Calculated properties

Zr4IrGa in I422 was studied in r²SCAN, where its resistivity times mean free path, ρλ (along c) equals 8.563 10⁻¹⁶ Ω m².

Within PET-OMat-S (machine-learned potential), monoclinic MoP$_2$ in #12 is found to have an energy of formation of -0.5 eV per atom.

Within GGA-PBEsol, tetragonal ordered Hg$_{0.8}$Zn$_{0.2}$S in #119 (-0.5% uniaxial strain along [100]) (remark: without LO-TO splitting) is found to have a top optical phonon of 282 cm⁻¹.

orthorhombic Cl$_3$F in #36 was studied in PET-OMAD-S+D3(BJ) (machine-learned potential), where its lowest optical phonon at the zone centre (negative if imaginary) equals 39.68 cm⁻¹.